Calculated properties

MACE-MPA-0+D3(BJ) (machine-learned potential) predicts that In5GaAsP2Sb3 in Pm has a mean atomic volume of 29.6 A^3/atom. DFT (PBE) predicts that PtNiAlAs in Pmn21 has a mean atomic volume of 15.2 A^3/atom.